Computed values

Q: What does r2SCAN meta-GGA give for HfNa4O4 (space group No. 2)?
A: The cohesive energy with spin-orbit coupling is 4.72 eV/atom.

Task: estimate the r²SCAN+rVV10 result for NaLiHfCl6 (space group P-31c).
Answer: cohesive energy with spin-orbit coupling 4.05 eV/atom

Q: What does r2SCAN meta-GGA give for hafnium(IV) oxide (space group No. 60)?
A: The cohesive energy with spin-orbit coupling is 7.66 eV/atom.
In the lab, HfO2 (phase not stated) shows a cohesive energy of 7.98 eV per atom (atomization enthalpy at 298 K, from measured heats, thermochemical cycle).

Q: What does r²SCAN+rVV10 give for Ta(O2)F5 (space group Imm2)?
A: The cohesive energy with spin-orbit coupling is 4.80 eV/atom.

Task: estimate the r2SCAN meta-GGA result for HfCrCuS4 (space group No. 74).
Answer: cohesive energy with spin-orbit coupling 4.84 eV/atom

Q: What does r2SCAN meta-GGA give for OsRuP4 (space group No. 10)?
A: The cohesive energy with spin-orbit coupling is 5.21 eV/atom.

Q: What does r2SCAN meta-GGA give for Na5YW4O16 (space group I41/a)?
A: The cohesive energy with spin-orbit coupling is 5.80 eV/atom.

Q: What does r2SCAN meta-GGA give for Ni9Hf2La (space group No. 166)?
A: The cohesive energy with spin-orbit coupling is 5.12 eV/atom.

Task: estimate the r2SCAN meta-GGA result for LuOsO4 (space group P-1).
Answer: cohesive energy with spin-orbit coupling 6.20 eV/atom

Task: estimate the r2SCAN meta-GGA result for lanthanum orthotantalate (space group No. 14).
Answer: cohesive energy with spin-orbit coupling 7.20 eV/atom

Q: What does r²SCAN+rVV10 give for HfY2S5 (space group No. 63)?
A: The cohesive energy with spin-orbit coupling is 5.87 eV/atom.

Q: What does r2SCAN meta-GGA give for KTa(PO4)2 (space group P-3)?
A: The cohesive energy with spin-orbit coupling is 5.82 eV/atom.

Task: estimate the r2SCAN meta-GGA result for HfY2Na2S6 (space group No. 12).
Answer: cohesive energy with spin-orbit coupling 5.13 eV/atom

Task: estimate the r2SCAN meta-GGA result for Ca2CuWO6 (space group P21/c).
Answer: cohesive energy with spin-orbit coupling 5.77 eV/atom

Task: estimate the r2SCAN meta-GGA result for hafnium diphosphate (space group No. 2).
Answer: cohesive energy with spin-orbit coupling 6.14 eV/atom

Task: estimate the r2SCAN meta-GGA result for TaY2LiO6 (space group No. 146).
Answer: cohesive energy with spin-orbit coupling 6.81 eV/atom

Task: estimate the r²SCAN+rVV10 result for PtS2Cl8 (space group P21/c).
Answer: cohesive energy with spin-orbit coupling 2.51 eV/atom

Task: estimate the r2SCAN meta-GGA result for IrNa2Rb2O4 (space group No. 14).
Answer: cohesive energy with spin-orbit coupling 3.79 eV/atom

Task: estimate the r2SCAN meta-GGA result for Na3IrF6 (space group P21/c).
Answer: cohesive energy with spin-orbit coupling 3.97 eV/atom

Task: estimate the r2SCAN meta-GGA result for W2Y2O9 (space group No. 14).
Answer: cohesive energy with spin-orbit coupling 6.77 eV/atom

Q: What does r2SCAN meta-GGA give for PtZnO3 (space group No. 148)?
A: The cohesive energy with spin-orbit coupling is 4.06 eV/atom.

Q: What does r2SCAN meta-GGA give for Ir3S8 (space group No. 148)?
A: The cohesive energy with spin-orbit coupling is 4.31 eV/atom.

Q: What does r²SCAN+rVV10 give for HfSc2Rb2S6 (space group No. 12)?
A: The cohesive energy with spin-orbit coupling is 5.17 eV/atom.

Q: What does r2SCAN meta-GGA give for IrHfYO6 (space group No. 163)?
A: The cohesive energy with spin-orbit coupling is 6.33 eV/atom.

Task: estimate the r2SCAN meta-GGA result for WNa2O2F4 (space group No. 60).
Answer: cohesive energy with spin-orbit coupling 4.94 eV/atom

Q: What does r²SCAN+rVV10 give for TaK2Cl4F2 (space group No. 12)?
A: The cohesive energy with spin-orbit coupling is 4.28 eV/atom.

Q: What does r²SCAN+rVV10 give for RuXeF7 (space group P21/c)?
A: The cohesive energy with spin-orbit coupling is 2.96 eV/atom.

Task: estimate the r2SCAN meta-GGA result for La2CrTaN5 (space group P21).
Answer: cohesive energy with spin-orbit coupling 6.06 eV/atom

Task: estimate the r2SCAN meta-GGA result for Rh2PtNa2O6 (space group No. 12).
Answer: cohesive energy with spin-orbit coupling 4.35 eV/atom

Task: estimate the r2SCAN meta-GGA result for K2WO9P2 (space group No. 15).
Answer: cohesive energy with spin-orbit coupling 5.40 eV/atom

Task: estimate the r2SCAN meta-GGA result for Pt4RhNb (space group No. 65).
Answer: cohesive energy with spin-orbit coupling 5.88 eV/atom

Q: What does r2SCAN meta-GGA give for NaLiHfO3 (space group C2/c)?
A: The cohesive energy with spin-orbit coupling is 5.77 eV/atom.